First-principles data

Within PET-OMat-S (machine-learned potential), Ti2CoCu [Pm] is found to have a formation energy from the elements of -0.22 eV per atom.
Within DFT-PBEsol, Pb2TiSnO6 [P4/mmm] is found to have a formation energy from the elements of -1.93 eV per atom.
Within optB88-vdW, Mg4GaSb [R-3m] (remark: doubtful: it includes the strain energy of another functional's geometry) is found to have a formation energy from the elements of -0.28 eV per atom.
Within DFT-PBE, Sn3In2O6 [I4/mmm] (remark: doubtful: it includes the strain energy of another functional's geometry) is found to have a formation energy from the elements of -1.03 eV per atom.